With PBEsol, we obtain for InGa$_{2}$As$_{3}$ (No. 20) (remark: doubtful: it relaxed to a cell whose proportions differ from the given one's by over 8%) a calculated gap between the highest occupied and lowest unoccupied levels of 0.064 eV.

Calculations on $\mathrm{v_{V}}^{0}$ in Sr$_{3}$VN$_{3}$ (No. 63) (28-atom supercell) with DD-RSH-CAM (remark: doubtful: the moment doesn't fit the electron count, so bands are partly filled on this k-mesh) yield a calculated gap between the highest occupied and lowest unoccupied levels of 0.000 eV, a total magnetization of the cell of 2 μB and a largest local magnetic moment (spin contribution) of 0.711 μB.

Calculations on $\mathrm{Te_{Cd}}^{0}$ in CdZn$_{2}$STe$_{2}$ (No. 21) (24-atom supercell) with HSE06 yield a calculated gap between the highest occupied and lowest unoccupied levels of 0.128 eV.

Calculations on $\mathrm{Ga_{Sn}}$ in ordered Mg$_{2}$Si$_{0.25}$Sn$_{0.75}$ (No. 221) (1-in-6 replacement) with mBEEF yield a calculated gap between the highest occupied and lowest unoccupied levels of 0.000 eV.

With r2SCAN, we obtain for a neutral In interstitial in InGa2B2As5 (Cm) (30-atom cell) a calculated gap between the highest occupied and lowest unoccupied levels of 0.000 eV.

With PBEsol, we obtain for In$_{2}$GaAs$_{3}$ (No. 146) a calculated gap between the highest occupied and lowest unoccupied levels of 0.000 eV.

Calculations on CuTiO$_{3}$ (No. 2) with LDA yield a calculated gap between the highest occupied and lowest unoccupied levels of 0.000 eV.

Calculations on $\mathrm{Bi_{Nb}}$ (site 1 of 2) in Nb$_{2}$GeO$_{6}$ (No. 9) (Bi doping level: 25%) with r2SCAN yield a calculated gap between the highest occupied and lowest unoccupied levels of 0.566 eV.

Calculations on $\mathrm{Sb_{Se}}$ (5-fold site) in MnSe (No. 38) (1-in-12 replacement) with PBEsol yield a calculated gap between the highest occupied and lowest unoccupied levels of 0.000 eV.

With LDA, we obtain for $\mathrm{Sb_{Sn}}$ in HgSnAs$_{2}$ (No. 122) (1-in-8 replacement) a calculated gap between the highest occupied and lowest unoccupied levels of 0.000 eV.

With r²SCAN+D3(BJ)-ATM, we obtain for $\mathrm{V_{In}}^{0}$ (site 3 of 3) in ordered Sc$_{0.25}$In$_{0.375}$Ga$_{0.375}$N (No. 156) (48-atom supercell) a calculated gap between the highest occupied and lowest unoccupied levels of 0.162 eV.

With PBEsol, we obtain for In$_{15}$PbO$_{24}$ (No. 148) a calculated gap between the highest occupied and lowest unoccupied levels of 0.000 eV.

With GFN1-xTB (tight binding), we obtain for a neutral Si vacancy in Ge3Si (I-42d) (64-atom cell) a calculated gap between the highest occupied and lowest unoccupied levels of 0.000 eV.

With HSE06, we obtain for $\mathrm{v_{V}}^{0}$ in VAl$_{4}$O$_{7}$ (No. 63) (48-atom supercell) a calculated gap between the highest occupied and lowest unoccupied levels of 0.115 eV, a total magnetization of the cell of 7 μB and a largest local magnetic moment (spin contribution) of 2.066 μB.

Calculations on $\mathrm{Al_{P}}^{0}$ (site 3 of 7) in Ga$_{6}$Al$_{2}$NP$_{7}$ (No. 6) (32-atom supercell) with r2SCAN yield a calculated gap between the highest occupied and lowest unoccupied levels of 0.016 eV.

With HSE06, we obtain for $\mathrm{Sb_{Sn}}$ (next to 4 Ge) in Sn$_{2}$Ge$_{9}$Si (No. 8) (1-in-4 replacement) a calculated gap between the highest occupied and lowest unoccupied levels of 0.000 eV.